Simulation summary

* Ir2NiBa (R-3m, rhombohedral): r2SCAN number of electrons in occupied 5p states per Ba atom 6.0, occupied Ba 5p band center relative to the Fermi level -13.45 eV, number of electrons in occupied 3d states per Ni atom 8.8, occupied Ni 3d band center relative to the Fermi level -1.77 eV, number of electrons in occupied 5d states per Ir atom 8.1, occupied Ir 5d band center relative to the Fermi level -2.96 eV
* ZnRhTb (Pnma, orthorhombic): r2SCAN (remark: metallic, and in good metals electrons carry most of the heat) bulk modulus divided by modulus of rigidity 3.37, longitudinal sound velocity vL 3.98 km/s, transverse wave speed cT 1.84 km/s, vm 2.07 km/s, Debye temperature 232 K, lower limit of lattice thermal conductivity 0.61 W/(m K)
* C20H22AuF6N2O6Sb (P-1, triclinic): HSE06 calculated minimum vertical gap between the valence and conduction bands 3.87 eV, calculated SOC-corrected band gap 3.83 eV, calculated spin-orbit-corrected direct band-gap energy 3.83 eV
* cobalt digermanide (Fm-3m, cubic): r2SCAN interband imaginary permittivity ε″ at 3 eV 8.3, interband imaginary permittivity ε″ at 5 eV 24
* NbMnLaCaO6 (Pc, monoclinic): r2SCAN+U elastic constant C46 2.4 GPa
* SnRh2SrAs (P4/nmm, tetragonal): r2SCAN 450 nm reflectance 42 %, 550 nm reflectance 51 %, 633 nm reflectance 55 %, 650 nm reflectance 56 %
* La3ONSe2 (C2/m, monoclinic): r2SCAN elastic constant C46 11.2 GPa
* orthorhombic lithium magnesium nitride: r2SCAN shear modulus μ 86.5 GPa, E-modulus 203 GPa, Poisson's coefficient ν 0.17, calculated density 2.43 g/cm^3, bulk modulus (K) 104 GPa, universal elastic anisotropy (AU) 0.45 [experiment: LiMgN (antifluorite type): density = 2.41 g/cm³]
* NpLa2Cs3S6 (C2/m, monoclinic): r2SCAN+rVV10 number of electrons in occupied 5f states per Np atom 4.2, occupied Np 5f band center relative to the valence band maximum -0.24 eV, number of electrons in occupied 3p states per S atom 4.9, occupied S 3p band center relative to the valence band maximum -2.57 eV
* ScMg3Cu4 (P4/mmm): r2SCAN unscreened intraband plasma energy 6.13 eV, smallest principal value of unscreened ħω_p 5.99 eV, lowest plasmon energy 12.62 eV, −ε1/ε2 at 633 nm 0.89, αs (opaque sample) 27 %, daylight transmittance of a 10 nm film 33 %
* YNb2Ru2 (I4/mmm): r2SCAN calculated electronic band gap 0.00 eV
* U2CuLi3S6 (P-1, triclinic): r2SCAN magnetic polarization J 0.19 T, spin polarisation P(EF) 100 %